interstitial H in amorphous In-Si oxide (In:Si = 14:1), Fermi level at the conduction band minimum, against ½H2 by HSE06 (remark: a learned potential made the glass; not checked against measurements) => σ of the defect formation energy E^f over all sampled sites for q = +1 0.16 eV, σ(E_form) over sites (q = -1, hydride only at q = -1) 0.30 eV
O interstitial in amorphous In-Ga-O (In:Ga = 1:1), electron chemical potential at the CBM, ½O2 as the reservoir by HISS (remark: a learned potential made the glass; not checked against measurements, and a related check on crystals missed) => σ of the defect formation energy E^f over all sampled sites for q = -2 0.38 eV
Cl_O in a-InGaZnO4, E_F at the CBM, chemical potentials referenced to ½Cl2 and ½O2 by DD-PBE0 (remark: a learned potential made the glass; not checked against measurements) => σ of the defect formation energy E^f over all sampled sites for q = +1 0.68 eV
single H trapped at an O vacancy in amorphous In–Hf–O with an In:Hf cation ratio of 5:1, E_F at the CBM, chemical potentials referenced to ½O2 and ½H2 by HSE06 (remark: a learned potential made the glass; not checked against measurements; some of its traps are shallow in r2SCAN, and may ionise in a larger cell) => σ of the defect formation energy E^f over all sampled sites for q = -1 0.71 eV
single H trapped at an O vacancy in amorphous In–W–O with an In:W cation ratio of 14:1, E_F at the CBM, chemical potentials referenced to ½O2 and ½H2 by r²SCAN (remark: a learned potential made the glass; not checked against measurements; single trapped electrons weren't searched, and may be lower in hybrids; some of its traps are shallow in r2SCAN, and may ionise in a larger cell; at some sites another trap is over 1 eV lower) => σ of the defect formation energy E^f over all sampled sites for q = -1 0.63 eV